{"formula": "carbon", "sg": "Fd-3m, cubic", "case": "Cr at a substitutional site, charge 0, spin 1, about Td symmetry, nucleus: C with 4 C at 1.54 Å, 3.56 Å from the atom with the most spin, mean of 6 alike", "xc": "r2SCAN on HSE06 geometries", "remark": "in a test radical the isotropic part was over 25% off the all-electron value", "isotropic ¹³C hyperfine coupling a [MHz]": 0.18, "axial ¹³C hyperfine coupling b (A∥ = a + 2b) [MHz]": 0.48}